Sr₂LaFe₃O₉ in No. 164, neutral vacancy on the iron sublattice (V_Fe) (site 1 of 2), 45-atom simulation cell by DFT-r2SCAN → mean radial displacement of the defect's first coordination shell (positive outward) 0.174 Å, largest atomic shift in the host crystal 0.175 Å
NbW₂MoS₈ in No. 25, neutral sulfur antisite on the tungsten site (S_W) (site 1 of 2), 24-atom simulation cell by r2SCAN+D3(BJ) → mean radial displacement of the defect's first coordination shell (positive outward) 0.044 Å, largest atomic shift in the host crystal 0.071 Å
ordered ZnSe₀.₅Te₀.₅ in No. 156, neutral vacancy on the tellurium sublattice (V_Te) (site 3 of 4), 48-atom simulation cell by DFT-r2SCAN → mean radial displacement of the defect's first coordination shell (positive outward) -0.548 Å, largest atomic shift in the host crystal 0.727 Å
Ta2RuNiSi2 in R3m, neutral Ta vacancy (next to 1 Ni and 3 Ru), 24-atom cell by DFT-r2SCAN → mean radial displacement of the defect's first coordination shell (positive outward) -0.054 Å, largest atomic shift in the host crystal 0.097 Å
ordered Ga₀.₈Al₀.₂As₀.₄Sb₀.₆ in No. 8, neutral vacancy on the antimony sublattice (V_Sb) (next to 4 Ga), 30-atom simulation cell by DFT-r2SCAN → mean radial displacement of the defect's first coordination shell (positive outward) -0.213 Å, largest atomic shift in the host crystal 0.779 Å
La₂RuZn₃ in No. 166, neutral lanthanum antisite on the ruthenium site (La_Ru), 24-atom simulation cell by DFT-r2SCAN → mean radial displacement of the defect's first coordination shell (positive outward) 0.177 Å, largest atomic shift in the host crystal 0.210 Å
La₂O in No. 123, neutral vacancy on the lanthanum sublattice (V_La) (14-fold site), 24-atom simulation cell by DFT-r2SCAN → mean radial displacement of the defect's first coordination shell (positive outward) 0.166 Å, largest atomic shift in the host crystal 0.166 Å
Ta₂RuSi₂ in No. 12, neutral vacancy on the tantalum sublattice (V_Ta), 30-atom simulation cell by DFT-r2SCAN → mean radial displacement of the defect's first coordination shell (positive outward) -0.025 Å, largest atomic shift in the host crystal 0.221 Å
Ga7As5Sb2 in Cm, neutral As-on-Ga antisite (site 2 of 7), 42-atom cell by DFT-r2SCAN → mean radial displacement of the defect's first coordination shell (positive outward) 0.126 Å, largest atomic shift in the host crystal 0.154 Å
Hf₄NiSi in No. 124, neutral hafnium antisite on the nickel site (Hf_Ni), 24-atom simulation cell by DFT-r2SCAN → mean radial displacement of the defect's first coordination shell (positive outward) 0.100 Å, largest atomic shift in the host crystal 0.110 Å
Bi in P63/mmc, neutral Bi vacancy, 32-atom cell by DFT-r2SCAN → mean radial displacement of the defect's first coordination shell (positive outward) -0.150 Å, largest atomic shift in the host crystal 0.528 Å
Ti₂W in No. 139, neutral titanium antisite on the tungsten site (Ti_W), 27-atom simulation cell by DFT-r2SCAN → mean radial displacement of the defect's first coordination shell (positive outward) 0.092 Å, largest atomic shift in the host crystal 0.105 Å
Pd₇B₃ in No. 186, neutral vacancy on the boron sublattice (V_B), 40-atom simulation cell by DFT-r2SCAN → mean radial displacement of the defect's first coordination shell (positive outward) 0.017 Å, largest atomic shift in the host crystal 0.093 Å
Zn₂V₃O₈ in No. 12, neutral vanadium antisite on the zinc site, 26-atom simulation cell by DFT-r2SCAN → mean radial displacement of the defect's first coordination shell (positive outward) -0.128 Å, largest atomic shift in the host crystal 0.159 Å
Ta4Nb in I4/m, neutral Nb vacancy, 25-atom cell by DFT-r2SCAN → mean radial displacement of the defect's first coordination shell (positive outward) -0.125 Å, largest atomic shift in the host crystal 0.129 Å
NbMo₅ in No. 12, neutral vacancy on the molybdenum sublattice (V_Mo) (site 3 of 3), 36-atom simulation cell by DFT-r2SCAN → mean radial displacement of the defect's first coordination shell (positive outward) -0.010 Å, largest atomic shift in the host crystal 0.090 Å